DFT results

crystal; system; theory; remark; result
pristine (-111) facet of m-HfO2; "O atom (in C3H7O; bonded to C, and to Hf of the surface) of the adsorbed product of the step Ti(OiPr)4 → Ti(OiPr)3* + OiPr*, surface coverage 0.76 nm⁻²"; r2SCAN on r2SCAN+rVV10 geometries; the product may have lower forms; "Bader atomic charge q(O) in the electronic ground state -1.23 e; Bader charge of O with the core hole (hole charge included) -0.73 e; extra electrons in the adsorbate's Bader volumes with the core hole relative to the ground state (overestimate of charge transfer) 0.23"
low quartz (silica); S_O–Na_i complex, charge 0, spin 1/2, about C1 symmetry, nucleus: S with 2 Si at 2.06 to 2.24 Å and 1 Na at 2.69 Å, part of the defect, 2.24 Å from the atom with the most spin; PBEsol on HSE06 geometries; the isotropic part lacks core polarization; "isotropic hyperfine parameter a for ³³S 15.0 MHz; uniaxial hyperfine constant (A∥ − a)/2 of sulfur-33 2.97 MHz"